Calculated properties

## Ag2AlCuSc4 in R-3m, rhombohedral
r2SCAN+SOC results
electronic DOS in a window of about ±0.2 eV centered on the Fermi energy: 0.721 states/eV per atom

## Co5Ta3 in Cmmm, orthorhombic, at 16 GPa
r2SCAN meta-GGA results
longest Ta–X distance (X = first-shell neighbor): 2.904 angstrom
volumetric strain: -5.536 %

## Ag4Ba2CuGe3 in P-4m2, tetragonal, biaxially strained by +0.5% in the (001) plane
r2SCAN meta-GGA results
average volume per atom: 22.8 Å³/atom

## LaNO2Ti in I2_12_12_1, orthorhombic, biaxially strained by +2% in the (001) plane
DFT (PBEsol) results
theoretical minimum vertical band gap: 1.393 eV